Within Boltzmann equation in r²SCAN+rVV10, Si2Se [Cmcm] (remark: without scattering by electrons) is found to have a lattice thermal conductivity anisotropy κ_max/κ_min at 300 K (dispersion-corrected r2SCAN) of 15.2, a lattice contribution to the thermal conductivity along the least conducting axis at 300 K, calculated by solving the BTE with the r²SCAN functional of 2.04 W/(m K) and an isotropic average of the lattice thermal conductivity tensor at 300 K (Boltzmann transport, r2SCAN meta-GGA) of 20.03 W/(m K).
Within Boltzmann equation in r²SCAN+rVV10, Sc2SnTe4 (scandium tin telluride) [C2/m] (remark: without scattering by electrons) is found to have a lattice thermal conductivity anisotropy κ_max/κ_min at 300 K (dispersion-corrected r2SCAN) of 1.68, a smallest principal value of the lattice thermal conductivity tensor at 300 K from r²SCAN with van der Waals interactions of 1.07 W/(m K) and an isotropic average of the lattice thermal conductivity tensor at 300 K (Boltzmann transport, r2SCAN meta-GGA) of 1.38 W/(m K).
Within Boltzmann equation in r²SCAN+rVV10, AgIn3Sb2Te2 [P-4m2] (remark: without scattering by electrons) is found to have a lattice thermal conductivity anisotropy κ_max/κ_min at 300 K (dispersion-corrected r2SCAN) of 1.61, a smallest principal value of the lattice thermal conductivity tensor at 300 K from r²SCAN with van der Waals interactions of 1.94 W/(m K) and an isotropic average of the lattice thermal conductivity tensor at 300 K (Boltzmann transport, r2SCAN meta-GGA) of 2.72 W/(m K).
Within Boltzmann equation in r²SCAN+rVV10, FeNbTe3 [P21/m] (remark: without scattering by spins) is found to have a lattice thermal conductivity anisotropy κ_max/κ_min at 300 K (dispersion-corrected r2SCAN) of 7.2, a lattice contribution to the thermal conductivity along the least conducting axis at 300 K, calculated by solving the BTE with the r²SCAN functional of 1.03 W/(m K) and an isotropic average of the lattice thermal conductivity tensor at 300 K (Boltzmann transport, r2SCAN meta-GGA) of 4.32 W/(m K).
Pr4AgTe3 (praseodymium silver telluride) [Cmmm] was studied in Boltzmann equation in r²SCAN+rVV10 (remark: without scattering by electrons; metallic, and in good metals electrons carry most of the heat; the lattice part leaves out scattering by electrons, so may be too high), where its lattice thermal conductivity anisotropy κ_max/κ_min at 300 K (dispersion-corrected r2SCAN) equals 1.04, its smallest principal value of the lattice thermal conductivity tensor at 300 K from r²SCAN with van der Waals interactions equals 10.5 W/(m K) and its isotropic average of the lattice thermal conductivity tensor at 300 K (Boltzmann transport, r2SCAN meta-GGA) equals 10.73 W/(m K).